First-principles data

## Ti6NiAs2 (space group P-62m)
SevenNet-l3i5 (machine-learned potential) results
lowest optical phonon at the zone centre (negative if imaginary): 97.03 cm⁻¹